First-principles data

| crystal | case | theory | remark | 1D effective phonon energy ħΩ, charge +2, +2/+1 CCD [meV] | ΔE_rel at q = +1, initial geometry q = +2 [eV] | Huang–Rhys S of the final charge state +1 after a vertical transition at the geometry of charge state +2 | 1D effective phonon energy ħΩ, charge +1, +2/+1 CCD [meV] | emission FWHM at 0 K for electron capture in charge state +2 [eV] |
|---|---|---|---|---|---|---|---|---|
| m-hafnium(IV) oxide | Sr on the Hf site (SrHf), net spin 2 μB at charge +2 and 1 μB at charge +1, in a metastable form at charge +1 | DD-r2SCAN | such values missed their lab check | 31 | 1.49 | 40 | 33 | 0.60 |